Calculated properties

Calculations on an oxygen monovacancy in hexagonal La<sub>2</sub>O<sub>3</sub> (space group P-3m1) (charge -2, spin 1, on the O site with 4 La at a mean 2.39 Å, about C3v symmetry, nucleus: O with 4 La at 2.35 to 2.48 Å, 7.78 Å from the atom with the most spin) with r²SCAN on HSE06 geometries (remark: in a test radical the isotropic part was over 25% off the all-electron value) yield an isotropic ¹⁷O hyperfine coupling a of 2.42 MHz and an axial ¹⁷O hyperfine coupling b (A∥ = a + 2b) of 0.17 MHz.
With HSE06 on r²SCAN geometries, we obtain for an O atom (bonded to 2 In and 1 Zn; to 3 In and 1 Zn without the defect; 3.32 Å from the defect) at an O vacancy (charge +2; the missing O was bonded to 3 In; nearest metals In at 2.2 Å, In at 2.9 Å, In at 3.0 Å, Zn at 3.1 Å and Ga at 3.6 Å) in amorphous oxide with a metal composition of In:Ga:Zn = 2:1:2 (remark: such values missed their lab check; a learned potential made the glass) a quadrupole coupling C_Q of ¹⁷O of -4.42 MHz.
Calculations on a Ga atom (neighbours O at 1.85, 1.89, 1.97 and 2.20 Å; H at 1.71 Å; nearest metal Ga at 2.82 Å; 1.71 Å from the defect) at an O vacancy holding one H (charge +1; as H on metal; the missing O was bonded to 1 In, 1 Ga and 1 Zn; nearest metals Zn at 1.7 Å, Ga at 2.0 Å, In at 2.6 Å, Ga at 3.1 Å and Ga at 3.2 Å) in amorphous oxide with a metal composition of In:Ga:Zn = 1:3:2 with LAK on r²SCAN geometries (remark: such values missed their lab check; a learned potential made the glass) yield a quadrupole coupling C_Q of ⁷¹Ga of 19.4 MHz and a field-gradient asymmetry η of 0.48.
With harmonic transition-state theory on optB88-vdW//rev-vdW-DF2, we obtain for the surface reaction H<sub>2</sub>* + F* → HF* + H* on the Al/Ir-terminated IrAl(110) surface (remark: the same calculation in rev-vdW-DF2 missed its lab check on barriers; only an estimate, as no saddle converged) a log10 of the forward rate constant in s⁻¹ (200 °C, per site at unit coverages) of 8.3, a log10 of the forward rate constant in s⁻¹ (300 °C, per site at unit coverages) of 8.7, a log10 of the forward rate constant in s⁻¹ (400 °C, per site at unit coverages) of 8.9 and a log10 of the backward rate constant in s⁻¹ (300 °C, per site at unit coverages) of 11.3.
With RPBE//r²SCAN+rVV10, we obtain for the etch step (*Ge)2SiCl2 + HCl(g) → (*Ge)SiCl3 + *GeH (HCl breaking the Si-Ge back bond; once the site has reacted with 1 HCl) on chlorine-passivated Si<sub>0.5</sub>Ge<sub>0.5</sub>(100)-2×1 surface with a single Cl bonded to every dimer atom (Si site with initial bond lengths Si-Cl 2.05, 2.07 Å and Si-Ge 2.40, 2.41 Å, breaking the 2.41 Å bond, 1.22 nm² cell) (remark: r2SCAN+rVV10 missed its lab check on barriers; includes the strain of a crowded layer; one random arrangement of the alloy; other bonds change too) a reverse barrier of 1.04 eV.
With HSE06 ΔSCF on r²SCAN+rVV10 geometries, we obtain for a surface O atom (bonded to H and Al, and to B of the adsorbate; donating 2 H bonds to O; 0.3 Å above the adsorbate-free surface's top heavy atom) beside intact adsorbed BMe3 on hydroxylated alpha-phase Al<sub>2</sub>O<sub>3</sub> (0001) with 15.3 × 10¹⁴ bridging OH groups per cm² (surface concentration Γ = 0.73 nm⁻²) (remark: its lab check passed, but had no case like this) a core-level O 1s binding energy (from the vacuum level of the adsorbate-free surface, calibrated to one measured line) of 536.04 eV and a core-level O 1s binding-energy shift (relative to the substrate's own line) of 1.88 eV.
Calculations on the band of the antisymmetric C-H stretch of CH3 bonded to C (2 modes per cell) at the reacting site after the step OH* + EtSH → SEt* + H2O on hydroxylated m-HfO<sub>2</sub>(-111) surface (OH coverage: 2.3 nm⁻² terminal, 2.3 nm⁻² bridging) (1.3 nm² supercell) with GGA-PBEsol (remark: the product may have lower forms) yield a mean length of the stretching bonds of 1.104 Å.
With r²SCAN-D4/SMD//B3LYP-D4 with 12 explicit outer waters, we obtain for [TiO(H<sub>2</sub>O)<sub>5</sub>]²⁺ + H<sub>3</sub>PO<sub>4</sub> ⇌ [TiO(H<sub>3</sub>PO<sub>4</sub>)(H<sub>2</sub>O)<sub>4</sub>]²⁺ + H<sub>2</sub>O in water (ligand, in any protonation state: phosphate) (remark: not checked against measurements, and ωB97M-V/SMD's mean absolute error on binding constants is 1.8 log units) a log10 of the equilibrium constant at 25 °C of -1.4.
Calculations on the gas-phase reaction InH2(OMe) → InH(OMe) + H with a collision-limit estimate on r²SCAN-D4//PBE0-D3(BJ) (remark: not checked against measurements) yield a log10 of an upper bound on the high-pressure rate constant in s⁻¹ (200 °C) of -13.5, a log10 of an upper bound on the high-pressure rate constant in s⁻¹ (300 °C) of -8.1 and a log10 of an upper bound on the high-pressure rate constant in s⁻¹ (400 °C) of -4.4.
With HSE06 on r²SCAN geometries, we obtain for an O atom (neighbours In at 2.18 Å (which has 5 O), In at 2.20 Å (6 O), In at 2.22 Å (5 O), In at 2.40 Å (6 O); 2.4 Å from the defect) at an O vacancy holding one H (charge +1; as H on metal; the missing O was bonded to 4 In; nearest metals In at 2.0 Å, In at 2.4 Å, In at 2.5 Å, In at 2.6 Å and In at 3.2 Å) in amorphous In-Ga oxide (In:Ga = 3:1) (remark: such values missed their lab check; a learned potential made the glass) a quadrupole coupling C_Q of ¹⁷O of -1.63 MHz and a field-gradient asymmetry η of 0.48.
With HSE, we obtain for self-trapped holes (a peroxide at charge +2) in amorphous Ga-Zn oxide (Ga:Zn = 1:5) (on atoms within a few Å of an O site at the top of the valence band, originally bonded to Zn at 1.89 Å, Zn at 1.90 Å, Zn at 1.92 Å) (remark: a learned potential made the glass; not checked against measurements, and a related check on crystals missed; a single hole may be bound too weakly; one site in one model) a transition level below conduction band (+2/+1) of 1.84 eV, a transition level below conduction band (+1/0) of 1.99 eV, a transition level above valence band (+2/+1) of 0.74 eV and a transition level above valence band (+1/0) of 0.59 eV.
With r²SCAN+rVV10, we obtain for F<sub>2</sub> adsorbed on a bare NiAl(110) slab (coverage 1.08 per nm², reacted: split into 2 × F (on Al), 1 F-F bond opened) a nonlocal dispersion term of the adsorption energy of -0.12 eV.
With HSE06 on r²SCAN geometries, we obtain for an O atom (bonded to 1 In and 3 Zn; 1.61 Å from the defect) at interstitial H (charge -1; as a hydroxyl; nearest metals In at 2.2 Å, Zn at 2.4 Å, Zn at 2.5 Å, In at 2.5 Å and In at 2.9 Å) in amorphous oxide with a metal composition of In:Ga:Zn = 5:1:6 (remark: such values missed their lab check; a learned potential made the glass; metals trap two of the electrons, and in HSE06 such forms are almost never as stable as charge +1; includes a lasting rearrangement of the glass) a quadrupole coupling C_Q of ¹⁷O of -0.69 MHz.
With HISS, we obtain for carbon on the nitrogen site in β-Si<sub>3</sub>N<sub>4</sub> (at the N site with 3 Si neighbors (average distance 1.73 Å), spin moment 0 μB in the +1 charge state and 1 μB in the 0 charge state) (remark: one vibration describes it poorly; such barriers missed their lab check, and real ones can be far lower) a classical capture barrier from the configuration-coordinate curves (electron capture at charge +1) of 0.56 eV and a classical capture barrier from the configuration-coordinate curves (hole capture at charge 0) of 0.00 eV.
With r²SCAN, we obtain for an O atom (bonded to 2 In and 1 Zn; 3.17 Å from the defect) at interstitial H (charge -1; as H on metal; nearest metals Ga at 1.6 Å, Zn at 2.4 Å, Zn at 2.4 Å, Zn at 2.8 Å and In at 3.0 Å) in low-density amorphous InGaZnO<sub>4</sub> (5.24 g/cm³) (remark: such values missed their lab check; a learned potential made the glass; usually not the lowest form at this charge) a quadrupole coupling C_Q of ¹⁷O of 4.39 MHz and a field-gradient asymmetry η of 0.62.
With r²SCAN on HSE06 geometries, we obtain for interstitial oxygen in monoclinic ZrO<sub>2</sub> (space group P2<sub>1</sub>/c) (charge +1, spin 1/2, about C1 symmetry, nucleus: Zr with 7 O at 2.07 to 2.27 Å, 3.25 Å from the atom with the most spin) (remark: this charge is never the stable one; the isotropic part lacks core polarization; in a test radical the isotropic part was over 25% off the all-electron value) an axial ⁹¹Zr hyperfine coupling b (A∥ = a + 2b) of -0.44 MHz.
Calculations on the reaction AsH3(g) + H* → AsH2* + H2(g) (exchange with a surface group; the molecule's H atom bonds to the surface group's H atom, and the rest of the molecule stays on the surface) at a surface P atom on In<sub>0.5</sub>Ga<sub>0.5</sub>P(001)-(2×2), H-covered (1 H/dimer, cell area 1.28 nm²) with transition-state theory on rev-vdW-DF2//r²SCAN+rVV10 (remark: not checked against measurements; one random arrangement of the alloy) yield a log10 of the rate of crossing the barrier in s⁻¹ (from the gas at 1 Torr, per free site, 400 °C) of -4.8, a log10 of the rate of crossing the barrier in s⁻¹ (from the gas at 1 Torr, per free site, 550 °C) of -3.4, a log10 of the rate of crossing the barrier in s⁻¹ (from the gas at 1 Torr, per free site, 700 °C) of -2.4, a log10 of the rate constant of crossing the barrier in s⁻¹ (from the adsorbed state, 400 °C) of 3.0, a log10 of the rate constant of crossing the barrier in s⁻¹ (from the adsorbed state, 550 °C) of 4.5 and a log10 of the rate constant of crossing the barrier in s⁻¹ (from the adsorbed state, 700 °C) of 5.6.
With r²SCAN, we obtain for shear displacement of 1/3[1-100] across the (0001) slip plane in ZnS (space group P6<sub>3</sub>mc) (glide-set slip) (remark: not checked against measurements) a unstable stacking fault energy (relaxed only along the normal) of 770 mJ/m², a fraction of the slip at the energy's maximum (relaxed only along the normal) of 0.5, a greatest restoring stress (relaxed only along the normal) of 11.68 GPa and a fault energy after the whole slip (relaxed only along the normal) of -13.5 mJ/m².
Calculations on TaSi<sub>2</sub> (space group P6<sub>2</sub>22) (stoichiometric composition) with r²SCAN + transition-state theory with r²SCAN vibrations (remark: this method missed its lab check on diffusion in compounds; a lower path may exist) yield a Arrhenius activation energy at 300 °C of the net-transport (not tracer) diffusivity of whole formula units (along c) of 5.62 eV, a log10 of the net-transport (not tracer) diffusivity of whole formula units in cm²/s at 100 °C (along c) of -76.0, a log10 of the net-transport (not tracer) diffusivity of whole formula units in cm²/s at 300 °C (along c) of -49.5, a log10 of the net-transport (not tracer) diffusivity of whole formula units in cm²/s at 400 °C (along c) of -42.1, a prefactor of the net-transport (not tracer) diffusivity of whole formula units (along c) of 0.9 cm²/s and an activation volume of the net-transport (not tracer) diffusivity of whole formula units (along c) of 1.22 atomic volumes.
With r²SCAN+rVV10, we obtain for the reaction Si-N + H2O → Si-OH + H-N of one molecule with one Si-N bond in hydrogenated amorphous silicon nitride (a-SiN:H, 20 at.% H, Si<sub>44</sub>N<sub>62</sub>H<sub>26</sub> supercell) (one typical bond, r = 1.8 Å, θ(Si–N–Si) = 113°/140° to it, nearest neighbors of attacked Si: 4 N, of leaving N: 3 Si) (remark: not checked against measurements; the glass is a bond-switching model; includes a lasting rearrangement of the glass) an energy of the molecule beside the bond before it reacts (relative to the free gas and the empty glass) of -0.32 eV.
Calculations on C at the Σ13 (510)[001] symmetric tilt grain boundary in fcc Cu (1.02 solute atoms per nm²) with GGA-PBEsol (remark: the same calculation in r2SCAN missed its lab check) yield a segregation energy from its most stable site in bulk Cu (negative if bound) (most stable site) of -0.98 eV.
With transition-state theory on rev-vdW-DF2//r²SCAN+rVV10 (no better than guessing on published processes), we obtain for the initial uptake of tetrakis(dimethylamido)molybdenum with no inhibitor on clean TiN(100) versus amorphous Al<sub>2</sub>O<sub>3</sub> with a surface OH density of 7.2 per nm² (precursor pressure of 10 Pa) (remark: this method missed its lab check on sticking probabilities; first steps on ideal surfaces, not a film's selectivity; one patch of a glass that a learned potential made; the slab has a lower form; this approach missed its lab check on selectivity; uptake on TiN(100) may be too high) a log10 of the uptake rate on TiN(100) over that on Al2O3 (150 °C) of 0.0, a log10 of the uptake rate on TiN(100) over that on Al2O3 (250 °C) of 0.6 and a log10 of the uptake rate on TiN(100) over that on Al2O3 (350 °C) of 1.9.
Calculations on the gas-phase reaction AlMe2(NEtMe) → AlMe2(NHMe) + C2H4 with ωB97M-V//PBE0-D3(BJ) (remark: not checked against measurements) yield a reaction enthalpy at 298 K of 75.3 kJ/mol, a Gibbs energy of reaction at 298 K and 1 bar of 26 kJ/mol, a Gibbs energy of reaction at 500 K and 1 bar of -10 kJ/mol and a Gibbs energy of reaction at 700 K and 1 bar of -45 kJ/mol.
With ωB97M-V//r²SCAN+rVV10, we obtain for HfI4 adsorbed on amorphous Ta2O5 with 4.7 OH per nm² (1.27 nm² cell) (remark: not checked against measurements; includes a surface proton's move; one patch of a glass that a learned potential made; the slab has a lower form) a molecular adsorption energy (negative if bound) of -2.79 eV.